According to HSE06-D3//r2SCAN+rVV10, SiH4 on the clean wurtzite ZnO(10-10) surface (coverage 0.75 per nm², intact) (remark: not checked against measurements; at best metastable, as a reacted form is lower in r2SCAN+rVV10) has an adsorption energy (negative if bound) of -0.56 eV.
At the r2SCAN+rVV10 level, ZrO2:(Lu,Ta) in the polar Pca2₁ phase, on 12.5% and 12.5% of cation sites respectively (stress-free, one quasi-random Zr24Lu4Ta4O64 cell) (remark: not checked against measurements) shows a mean optical permittivity of 5.04.
According to optB86b-vdW, an R-type MoSe2 homobilayer switching from AbA BcB to AbA CaC stacking by interlayer sliding (sites lettered from the bottom, anions in capitals) (remark: not checked against measurements) has a lattice constant (fixed at the lone layer's) of 3.291 Å, a change in the electrostatic potential step (vacuum above minus below) of 104.5 mV, a switchable 2D polarization (half the magnitude of the change in the vertical dipole per area) of 0.463 pC/m, a 2D elastic constant C11 of one layer of 116.4 N/m and a 2D elastic constant C12 of one layer of 25.3 N/m.
At the r2SCAN+rVV10 level, Ru4 cluster on Ti(0001) (lowest form found, unreacted with the surface) (remark: this method missed its lab check; the slab's magnetism may be an artefact) shows a binding energy per atom against isolated adatoms (positive if bound) of 0.18 eV, an energy to detach one atom as an isolated adatom of 0.28 eV, an energy per atom relative to the bulk metal of 0.04 eV, a binding energy per atom against free atoms (positive if bound) of 6.63 eV and an energy to split into adsorbed clusters of 2 and 2 atoms of 0.28 eV.
At the PBE0-D3(BJ) level, the gas-phase reaction Co(EtCp)2 + NH3 → Co(EtCp)(NH2) + EtCpH (remark: not checked against measurements; a ground state's spin is unsure; the products need a change of spin; the barrier from the reactants' complex may be much higher) shows an activation enthalpy at 298 K (one step, from separated reactants) of 121.5 kJ/mol and an activation entropy at 298 K and 1 bar (one step, from separated reactants) of -150 J/(mol K).
According to PBE0-D3(BJ)//ωB97X-D3(BJ), the gas-phase dissociation GaF2I → GaF2 + I (remark: not checked against measurements) has a bond dissociation energy at 0 K of 2.92 eV.
According to HSE06 on r2SCAN+rVV10 geometries, a slab model of the tetragonal HfO2 (001) surface (P42/nmc, free-standing, 3 cation layers) (indexed on a 3.6 × 3.6 × 5.2 Å cell, bare, held to its symmetry) (remark: not checked against measurements; keeps its phase only while its symmetry is held; the k-mesh can miss a band edge) has an ionisation energy (mean of both faces) of 8.42 eV, an electron affinity (mean of both faces) of 2.97 eV and a computed band gap (counting any surface states) of 5.45 eV.
At the ωB97M-V/SMD//B3LYP-D4 with no outer waters level, [CoCl2(H2O)4]+ in water (octahedral, singlet) (remark: a closed shell was kept, though an open one is lower) shows an intrinsic atomic orbital charge on Co of 1.36 e, a mean intrinsic atomic orbital charge per Cl ligand of -0.59 e, a mean intrinsic atomic orbital charge per water ligand of 0.21 e and an intrinsic atomic orbital charge on the most positive H of 0.449 e.
At the HSE06 on r2SCAN geometries level, an O atom (bonded to 1 Ga and 3 Zn; 3.06 Å from the defect) at an O vacancy (charge +2; the missing O was bonded to 4 Zn; nearest metals Zn at 2.1 Å, Zn at 2.3 Å, Zn at 2.3 Å, Zn at 2.4 Å and Zn at 2.9 Å) in amorphous gallium zinc oxide with an atomic Ga:Zn ratio of 1:5 (remark: such values missed their lab check; a learned potential made the glass) shows a quadrupole coupling C_Q of ¹⁷O of 3.91 MHz.
At the optB88-vdW//rev-vdW-DF2 level, TaHF4(a) + H(a) → TaF4(a) + H2(a) on Al3Ta(110) (Al-terminated) (remark: the same calculation in rev-vdW-DF2 missed its lab check) shows an activation barrier from the separately adsorbed reactants of 0.69 eV.
According to r2SCAN + spin-orbit coupling + Boltzmann transport with a constant mean free path, CaPdSi (P21/c, monoclinic) (r2SCAN structure, axes b < a < c) (remark: the same calculation in r2SCAN missed its lab check; a component's sign depends on the scattering that is assumed) has an ordinary weak-field Hall coefficient at 295 K (negative if electron-like) (averaged over directions) of 0.787 ×10⁻¹⁰ m³/C.
According to r2SCAN-D4//ωB97X-D3(BJ), the product complex of the gas-phase silylation Ni(CH2CHCH2)2 + Si2H6 → Ni(CH2CHCH2)(SiH3) + SiH3CH2CHCH2 (singlet) (remark: not checked against measurements) has an enthalpy at 298 K relative to the separated reactants of -56.7 kJ/mol.
At the B3LYP-D4/C-PCM level, the intermediate in the aqueous cleavage of the Si-C bond of Si(OH)3-C(SiH3)3 (a cluster model of SiC or SiCO) by F⁻ (3 further explicit waters, etchant at 1 mol/L, associative path; at this point: adduct) shows a Si-C distance (bond to the leaving group) of 1.912 Å, a Si-F distance (new bond) of 1.782 Å and an angle between the new bond and the bond to the leaving group of 91 degrees.
According to PBEsol on rescaled r2SCAN geometries, the Ru_Cu–P_Cu defect pair in copper (Fm-3m, cubic) (108-site supercell) (remark: the same calculation in r2SCAN missed its lab check on indium's pairs in Cu and Ag) has a binding energy (of the most stable configuration found, positive if they attract) of 0.374 eV.
According to r2SCAN+rVV10 with HSE06 band edges, interstitial Ti in zinc-blende InSb (F-43m) (in the growth that favours it most, with chemical potentials relative to the elements of -0.82 eV for Ti) (remark: an unsure finite-size correction; a lower state may be missing; the defect may not keep this charge in a larger cell; not checked against measurements) has a formation energy with Fermi level at valence band top (charge +4) of 1.90 eV.
At the DFT (PBEsol) level, a SrHfO3-based perovskite alloy with 1 Sc on the Hf sublattice and 1 F on the O sublattice per 8 formula units (lowest arrangement found, stress-free, space group P1, pseudocubic axes a ≤ b ≤ c, single domain at 0 K and fixed strain) (remark: the same calculation in r2SCAN+rVV10 missed its lab check) shows a lowest principal static permittivity of 25.0, a middle principal static permittivity of 28.5 and a highest principal static permittivity of 29.7.
According to r2SCAN+rVV10, the reaction MoO2Cl2 → MoO2Cl* + Cl* at a full inhibitor layer of aniline (bound by aniline → aniline*; 1.8 per nm²), less one molecule per cell, on bare platinum(111) (1.67 nm² cell) has a Bader charge of the reacting Mo atom at the transition state of 2.21 e and a Bader charge of the reacting Cl atom at the transition state of -0.45 e.
At the HSE06 ΔSCF level, a Si atom (bonded to 4 O at 1.60 to 1.67 Å; 4.2 Å from the defect's centre; 1.1 Å into the amorphous SiO2 from the interface) at an O vacancy with added N (charge +4; spin moment 1 μB; 0.4 Å into the amorphous SiO2 from the interface) in a stack of amorphous SiO2 on amorphous InGaZnO4 (remark: atoms' shifts narrowly missed their lab check; one small model of the interface; the mean of any spin-split line; includes a wider rearrangement of the stack; atoms move off their sites; the passivant doesn't stay bonded at the defect; the frozen core made Si's shifts 12% too large in test molecules) shows a core-level Si 2p binding-energy shift (relative to the same atom without the defect) of 1.80 eV.
At the r2SCAN ΔSCF on r2SCAN+rVV10 geometries level, an N atom (bonded to 2 C and Si; one of 2 alike) of intact adsorbed SiMe2(NMe2)2 on Ru(0001), with a quarter layer of O in hcp hollows (2×2) (coverage 0.99 per nm²) (remark: its lab check passed, but had no case like this) shows a core-level N 1s binding energy (from the Fermi level, calibrated to one measured line) of 398.41 eV.
At the r2SCAN+rVV10 on r2SCAN geometries level, one impact of a neutral 5 eV Cl atom on single-layer MoS2 (incident along the normal, aimed at a point 0.1 Å from the highest Mo atom, on a line that passes 1.77 Å from S at the top and 1.80 Å from S at the top, slab at 0 K, at the moment of the greatest force on the projectile) (remark: not checked against measurements; one trajectory, not a mean) shows a potential energy (relative to the slab at rest and the projectile far away) of 3.46 eV.
At the hybrid DFT (HSE06) level, the O_i-C_N associate in beta-silicon nitride (P63/m, hexagonal) (charge +2, spin 1/2, on the N site with 3 Si at a mean 1.73 Å, about C1 symmetry, nucleus: Si with 3 N at 1.67 to 1.70 Å and 1 O at 1.78 Å, 2.62 Å from the atom with the most spin) (remark: the isotropic part lacks core polarization) shows a principal ²⁹Si hyperfine value (smallest in size) of -28.3 MHz, a principal ²⁹Si hyperfine value (middle in size) of -28.8 MHz and a principal ²⁹Si hyperfine value (largest in size) of -36.8 MHz.
At the rev-vdW-DF2//r2SCAN+rVV10 level, the etch step *In + *PH + HF(g) + HF(g) → *In-F + *PH-H + HF(g) (HF splitting its H-F bond over In and PH, with a second HF as the proton's relay) on InP(100)-(2×2), ending in P dimers with one H each (1.39 nm² cell) (remark: not checked against measurements) shows an activation barrier (from the adsorbed state) of 0.74 eV, a transition-state energy (relative to the separated reactants) of -0.18 eV and a reverse barrier (from an intermediate) of 0.84 eV.
According to scalar-relativistic Hartree-Fock, the isolated neutral O–Mo diatomic system (lowest electronic state found, spin-unrestricted) (remark: unlike r2SCAN's) has a net number of unpaired spins (0.7 Å apart) of 2 and a net number of unpaired spins (1.4 Å apart) of 4.
According to RPBE//r2SCAN+rVV10, the reaction SiH3CH3(g) → SiH3* + CH3* (dissociative adsorption) at neighbouring atoms of two dimers in one row (bare Si and bare Si) on otherwise hydrogen-terminated Si(001) 2x1 surface (2.36 nm² cell) (remark: r2SCAN+rVV10 missed its lab check on barriers) has an activation barrier (from the adsorbed state) of 1.05 eV, a transition-state energy (relative to the separated reactants) of 1.13 eV, a reverse barrier of 3.10 eV and an overall barrier (largest rise from any state to a later one) of 1.13 eV.